crystal, symmetry, functional, remark, ΔEf [eV atom⁻¹]
LaYGeI2, P2/m, LDA, doubtful: it includes the strain energy of another functional's geometry, -1.47
MgCdAl3InS8, R3m, LAK, doubtful: it includes the strain energy of another functional's geometry, -1.19